Calculated properties

## Ti2Sn (space group P63/mmc), (10-10) surface, ending in TiSn over 2 Ti
r2SCAN meta-GGA results
displacement of surface titanium atoms away from the middle of the slab: -0.06 Å
displacement of surface tin atoms away from the middle of the slab: 0.15 Å

## LiPrO₂ (space group P2₁/c, no. 14), Fe incorporated on the Li sublattice (FeLi)
r²SCAN with HSE06 band edges results
remark: further charges may be stable; 4f levels left out
transition level ε(0/1-) measured from the VBM: 4.26 eV
transition level ε(0/1-) measured down from the CBM: 0.70 eV

## cadmium sulphide (space group P6₃mc, no. 186), In incorporated on the Cd sublattice (InCd), Wyckoff position 2b at (1/3, 2/3, 0.17), growth conditions that minimize the defect formation energy
r²SCAN+rVV10 with HSE06 band edges results
defect formation energy with E_F halfway between the VBM and CBM: -0.58 eV

## heazlewoodite-type trinickel diselenide(101̄1) surface, outermost layer NiSe, subsurface Ni
r2SCAN meta-GGA results
E_surf: 0.71 J/m^2

## BaBi₂F₁₂ (space group P1̄, no. 2)
r²SCAN+rVV10 results
calculated monolayer energy gap: 3.74 eV
calculated minimum vertical band gap of the free-standing layer: 3.79 eV
calculated monolayer bandgap with SOC: 3.78 eV

## B27 hafnium monoboride, neutral Hf vacancy defect (VHf), Hf-rich conditions
r2SCAN meta-GGA results
formation energy E_f: 5.02 eV

## MoFe4Al3 (space group P4/mmm), neutral Mo vacancy, Mo-rich
r2SCAN meta-GGA results
remark: ends as Fe on Mo's site beside a vacancy of Fe
formation energy before relaxation: 2.74 eV
total moment difference (final − initial): 0.6 μ_B

## Mg₂(BO₃)F(111) surface (space group Pnma, no. 62), outermost layer Mg, subsurface OF
r2SCAN meta-GGA results
displacement of surface magnesium atoms away from the middle of the slab: -0.43 Å

## Al8SbAs7 (space group F-43m), Al vacancy, site 16e at 0.13 0.13 0.13
HSE06 hybrid DFT results
remark: further charges may be stable
luminescence band width at 300 K for capture of a hole by the defect with charge -2: 0.24 eV

## Rb2TbScTe4 (space group P2/m), Fe on Sc's site, in the growth that favours it most
r²SCAN+rVV10 with HSE06 band edges results
defect formation energy with E_F halfway between the VBM and CBM: 1.05 eV

## α-protactinium(101) surface, outermost layer Pa, subsurface Pa
r2SCAN meta-GGA results
displacement of surface protactinium atoms away from the middle of the slab: -0.10 Å

## MgZnS₂ (space group P4̄m2, no. 115), Zn vacancy defect (VZn), in the growth environment that most promotes this defect
r²SCAN with HSE06 band edges results
remark: further charges may be stable
energy of formation for net charge +4 with the electron chemical potential at the VBM: 1.61 eV
energy of formation for net charge +3 with the electron chemical potential at the VBM: 1.22 eV
energy of formation for net charge +2 with the electron chemical potential at the VBM: 1.20 eV
energy of formation for net charge +1 with the electron chemical potential at the VBM: 2.62 eV
energy of formation for net charge 0 with the electron chemical potential at the VBM: 2.86 eV
energy of formation for net charge -1 with the electron chemical potential at the VBM: 3.75 eV

## Cu₂MgO₄ (space group I4₁/a, no. 88), Cr incorporated on the Mg sublattice (CrMg)
HSE06 hybrid DFT results
remark: further charges may be stable
transition level ε(2+/1+) measured from the VBM: 1.17 eV
transition level ε(2+/1+) measured down from the CBM: 0.94 eV

## olivine-type Mg₂SiS₄ (space group Pnma, no. 62), Si-on-Mg antisite defect (SiMg), 4a (0, 0, 0)
r²SCAN with HSE06 band edges results
emission FWHM at 300 K for electron capture in charge state +1: 0.48 eV

## Pb₃MgBr₈ (space group R3̄m, no. 166)
r²SCAN+rVV10 results
single-layer ionization energy (IE): 7.14 eV
E_vac − E_CBM (monolayer): 3.80 eV
overall nucleus-to-nucleus thickness of the 2D sheet: 3.51 Å
single-layer strain on separation from the parent crystal: -0.5 %
bulk interlayer spacing: 6.32 Å
minimum interlayer atom–atom distance: 3.77 Å

## Sc₂Hf₃N₄(101̄0) surface (space group P3̄m1, no. 164), outermost layer ScHfN, subsurface HfN₂
r2SCAN meta-GGA results
WF: 3.76 eV